Hf₂NbAlC₄ in Pmmm by r2SCAN → D(E) averaged from about 0.2 eV below to about 0.2 eV above EF 0.127 states/eV per atom